DFT results

DFT (r2SCAN) gives HfNbMo4 in Cmmm an imaginary dielectric function ε2 (interband only) at 3 eV of 23 and an imaginary dielectric function ε2 (interband only) at 5 eV of 16.

DFT (r2SCAN) gives LaAu3Al in P63/mmc an imaginary dielectric function ε2 (interband only) at 3 eV of 11 and an imaginary dielectric function ε2 (interband only) at 5 eV of 5.8.

DFT (r2SCAN) gives NiPtSi2 in P21/m an imaginary dielectric function ε2 (interband only) at 3 eV of 15 and an imaginary dielectric function ε2 (interband only) at 5 eV of 12.

DFT (r2SCAN) predicts that Fe2RuGe in Pmmm has an imaginary dielectric function ε2 (interband only) at 0.5 eV of 33, an imaginary dielectric function ε2 (interband only) at 0.75 eV of 35, an imaginary dielectric function ε2 (interband only) at 1 eV of 44, an imaginary dielectric function ε2 (interband only) at 1.25 eV of 35, an imaginary dielectric function ε2 (interband only) at 1.5 eV of 32 and an imaginary dielectric function ε2 (interband only) at 2 eV of 26.

DFT (r2SCAN) gives MgAgAs in Pnma an imaginary dielectric function ε2 (interband only) at 0.5 eV of 3.7, an imaginary dielectric function ε2 (interband only) at 0.75 eV of 3.7, an imaginary dielectric function ε2 (interband only) at 1 eV of 3.9, an imaginary dielectric function ε2 (interband only) at 1.25 eV of 4.3, an imaginary dielectric function ε2 (interband only) at 1.5 eV of 5.1 and an imaginary dielectric function ε2 (interband only) at 2 eV of 13.

DFT (r2SCAN) gives NiZn5 in Amm2 an imaginary dielectric function ε2 (interband only) at 0.5 eV of 68, an imaginary dielectric function ε2 (interband only) at 0.75 eV of 40, an imaginary dielectric function ε2 (interband only) at 1 eV of 24, an imaginary dielectric function ε2 (interband only) at 1.25 eV of 14, an imaginary dielectric function ε2 (interband only) at 1.5 eV of 13 and an imaginary dielectric function ε2 (interband only) at 2 eV of 24.

DFT (r2SCAN) gives La3CuIn3Ge2 in P-62m an imaginary dielectric function ε2 (interband only) at 0.5 eV of 24, an imaginary dielectric function ε2 (interband only) at 0.75 eV of 33, an imaginary dielectric function ε2 (interband only) at 1 eV of 47, an imaginary dielectric function ε2 (interband only) at 1.25 eV of 36, an imaginary dielectric function ε2 (interband only) at 1.5 eV of 25 and an imaginary dielectric function ε2 (interband only) at 2 eV of 27.

DFT (r2SCAN) gives CaNi3P2 in C2/m an imaginary dielectric function ε2 (interband only) at 0.5 eV of 51, an imaginary dielectric function ε2 (interband only) at 0.75 eV of 32, an imaginary dielectric function ε2 (interband only) at 1 eV of 27, an imaginary dielectric function ε2 (interband only) at 1.25 eV of 27, an imaginary dielectric function ε2 (interband only) at 1.5 eV of 22 and an imaginary dielectric function ε2 (interband only) at 2 eV of 16.